solid Sn(tBu)2(OAc)2, molecular crystal, space group P21/c, Z = 4 in the primitive cell
functional: rev-vdW-DF2
wavenumber of the softest optical mode at Γ: 21 cm-1